Simulation summary

GB diffusion of Te in the Σ5 (310)[001] symmetric tilt GB of fcc Ag was studied in DFT-r2SCAN (remark: this method missed its lab check), where its migration barrier of the pair of substitutional Te and a vacancy on Ag sites (along [001]) equals 0.76 eV, its migration barrier of the pair of substitutional Te and a vacancy on Ag sites (along [1-30]) equals 0.87 eV, its migration barrier of the Te interstitial or interstitialcy (along [001]) equals 0.57 eV and its migration barrier of the Te interstitial or interstitialcy (along [1-30]) equals 0.69 eV.